Computed values

formula  case  functional  remark  ⁴⁷Ti quadrupolar coupling constant [MHz]
rutile TiO₂  point defect W_Ti, charge +1, spin 1/2, about D2h symmetry, nucleus: Ti with 6 O at 1.93 to 1.99 Å, 2.98 Å from the atom with the most spin, mean of 2 alike  r2SCAN on HSE06 geometries  not checked against measurements  -12.9